Simulation summary

| crystal | case | method | remark | quadrupole coupling C_Q of ¹¹⁵In [MHz] |
|---|---|---|---|---|
| amorphous indium zinc oxide with an atomic In:Zn ratio of 5:1 | In atom (bonded to 6 O; 3.94 Å from the defect) at interstitial H (charge +1; as a hydroxyl; nearest metals In at 2.6 Å, In at 2.7 Å, In at 2.7 Å, In at 2.8 Å and In at 2.8 Å) | LAK on r2SCAN geometries | such values missed their lab check, which had only other elements; a learned potential made the glass | -238 |
| amorphous In-Ga oxide (In:Ga = 2:1) | In atom (bonded to 5 O at 2.05 to 2.24 Å), defect-free, quenched sample 5 | HSE06 on r2SCAN geometries | such values missed their lab check, which had only other elements; a learned potential made the glass | 320 |